Simulation summary

AlGaAsP [#25], +2.4% biaxial strain in the (010) plane by DFT-PBE => average electron effective mass 0.09 mₑ
WMo3S8, two-dimensional crystal, +4.5% uniaxial strain along a shortest lattice vector, other dimensions held by GFN1-xTB (tight binding) => average electron effective mass 0.49 mₑ